Computed values

InGa2Al3Sb4P2 [P1, No. 1]
functional: HSE12s
remark: doubtful: it includes the strain energy of another functional's geometry
formation energy referenced to the R3 phases of InGa2Al3Sb6 and InGa2Al3P6: 45.94 meV atom⁻¹